formula & space group & case & method & theoretical maximum gap around the Fermi energy [eV] & theoretical electronic gap between occupied and empty levels [eV] \\
\hline
Ba2GeAs2 & P2_1/c & Sb_{As} defect (site 2 of 2), substituted fraction x = 1/16 & r2SCAN+D3(BJ)-ATM & 0.681 & 0.681 \\